Calculated properties

Within r2SCAN meta-GGA, Ba₃Fe₂InO₉ [P-3m1, No. 164] is found to have a stiffness constant D in the magnon dispersion E = Dq² of 347 meV Å² and an exchange stiffness constant Aex of 5.0 pJ/m.